DFT results

- 4H-SiC in P63mc, Si-site B (B(Si)), most stable configuration of each charge state: DD-r2SCAN (remark: not checked against measurements) lowest principal elastic dipole moment at charge 0 (positive sign: defect expands the lattice) -8.3 eV, middle principal value of the elastic dipole tensor Pij at q = 0 (positive = expands the crystal) -7.3 eV, elastic dipole tensor, max. principal value (q = 0, > 0 for expansion) -1.7 eV
- AlN, O interstitial defect (O(i)), at the lowest point of the migration energy curve: GGA-PBEsol (remark: not checked against measurements) P_min (q = -2, EF at VBM), lowest principal value of the elastic dipole tensor Pij (P > 0 for expansion) 1.4 eV, intermediate principal component of the defect elastic dipole in charge state -2, Fermi energy at the valence-band maximum, positive for a defect that expands the host 19.7 eV, largest principal elastic dipole component, q = -2, Fermi level referenced to and set at the VBM (positive sign for lattice dilation) 19.7 eV
- diamond cubic Si in Fd-3m, Al on Si's site next to interstitial O, in its lowest form at each charge: DD-r2SCAN P_min (q = -1, EF at VBM), lowest principal value of the elastic dipole tensor Pij (P > 0 for expansion) 5.7 eV, intermediate principal component of the defect elastic dipole in charge state -1, Fermi energy at the valence-band maximum, positive for a defect that expands the host 5.9 eV, largest principal elastic dipole component, q = -1, Fermi level referenced to and set at the VBM (positive sign for lattice dilation) 18.2 eV
- beta-Ga2O3, C–Ti complex (C(O)–Ti(Ga)), most stable configuration of each charge state: r²SCAN (remark: not checked against measurements) P_min (q = -1, EF at VBM), lowest principal value of the elastic dipole tensor Pij (P > 0 for expansion) 9.2 eV, intermediate principal component of the defect elastic dipole in charge state -1, Fermi energy at the valence-band maximum, positive for a defect that expands the host 11.1 eV, largest principal elastic dipole component, q = -1, Fermi level referenced to and set at the VBM (positive sign for lattice dilation) 12.3 eV
- polar orthorhombic HfO2 in Pca21, oxygen divacancy (V(O)–V(O)), most stable configuration of each charge state: r²SCAN (remark: the supercell may bias an open shell's anisotropy; not checked against measurements) P_min (q = +1, EF at VBM), lowest principal value of the elastic dipole tensor Pij (P > 0 for expansion) -5.4 eV, intermediate principal component of the defect elastic dipole in charge state +1, Fermi energy at the valence-band maximum, positive for a defect that expands the host -3.5 eV, largest principal elastic dipole component, q = +1, Fermi level referenced to and set at the VBM (positive sign for lattice dilation) -2.6 eV
- α-Al2O3 in R-3c, F–H complex (F(O)–H(i)), most stable configuration of each charge state: HSE (remark: not checked against measurements) P_min (q = -2, EF at VBM), lowest principal value of the elastic dipole tensor Pij (P > 0 for expansion) 3.4 eV, intermediate principal component of the defect elastic dipole in charge state -2, Fermi energy at the valence-band maximum, positive for a defect that expands the host 24.6 eV, largest principal elastic dipole component, q = -2, Fermi level referenced to and set at the VBM (positive sign for lattice dilation) 45.3 eV
- GaN, Pt interstitial defect (Pt(i)), most stable configuration of each charge state: DD-r2SCAN (remark: not checked against measurements) P_min (q = +2, EF at VBM), lowest principal value of the elastic dipole tensor Pij (P > 0 for expansion) 26.4 eV, intermediate principal component of the defect elastic dipole in charge state +2, Fermi energy at the valence-band maximum, positive for a defect that expands the host 29.4 eV, largest principal elastic dipole component, q = +2, Fermi level referenced to and set at the VBM (positive sign for lattice dilation) 32.8 eV